Simulation summary

Within r2SCAN, SnSr2S3 (C2/c, monoclinic) (remark: doubtful) is found to have an electron effective mass of 0.40 m_e.
CaSiN2 (I-42d, tetragonal) was studied in WC, where its electron effective mass equals 1.34 m_e.
AuMgCsTe2 (Cmme, orthorhombic) was studied in TASK, where its electron effective mass equals 0.44 m_e.
Te4AsP3I4 (P3m1, trigonal) was studied in SCAN+rVV10 (remark: doubtful), where its electron effective mass equals 0.24 m_e.
Zn2CdMgTe3S (Cm, monoclinic) was studied in r2SCAN, where its electron effective mass equals 0.18 m_e.
PdNa2H6 (Fm-3m, cubic) was studied in r2SCAN+D3(BJ), where its electron effective mass equals 0.42 m_e.
Within r2SCAN, ordered Sc0.5In0.5N (Pmma, orthorhombic) is found to have an electron effective mass of 0.26 m_e.
Within r2SCAN, Al3GaYN5 (Imm2, orthorhombic) is found to have an electron effective mass of 0.36 m_e.
SrLi2Br4 (C2/m, monoclinic) was studied in MN15-L, where its electron effective mass equals 0.44 m_e.
Within rSCAN, Al2GaP2Sb (I-4m2, tetragonal) is found to have an electron effective mass of 0.35 m_e.
Within PBEsol, ZnAl2Se2S2 (P2) is found to have an electron effective mass of 0.28 m_e.
Within LDA, Sn2LaKO6 (Imm2, orthorhombic) is found to have an electron effective mass of 0.41 m_e.
Within HISS, Bi2Li2RbK3 (Pm, monoclinic) is found to have an electron effective mass of 0.15 m_e.
Within HSEsol+SOC, SrCaCdTeO6 (Cm) is found to have an electron effective mass of 0.38 m_e.
Within AM05, Pb2TlRbCl6 (R3, rhombohedral) is found to have an electron effective mass of 0.84 m_e.
Cu2MgSiS2Se2 (C2, monoclinic) was studied in EV93, where its electron effective mass equals 0.25 m_e.
Within PBEsol, CsKPdSi2 (P-6m2) is found to have an electron effective mass of 0.34 m_e.
Within GLLB-SC, Hf3Ba2S8 (C2/m, monoclinic) (remark: doubtful) is found to have an electron effective mass of 0.76 m_e.
Within rVV10, HfSnPtS6 (P3m1) is found to have an electron effective mass of 0.52 m_e.
Sr2Zn2OSe2F2 (I4/mmm) was studied in r2SCAN, where its electron effective mass equals 0.36 m_e.
ThSrF6 (Fm-3m, cubic) was studied in r2SCAN, where its electron effective mass equals 0.67 m_e.
Pb4HgS5 (R-3m, rhombohedral) was studied in HSE06 (remark: doubtful), where its electron effective mass equals 0.19 m_e.
Within N12, RbSiH3 (P21/m) is found to have an electron effective mass of 0.70 m_e.
W4S6TeSe (Cm, monoclinic) was studied in rVV10 (remark: doubtful), where its electron effective mass equals 0.57 m_e.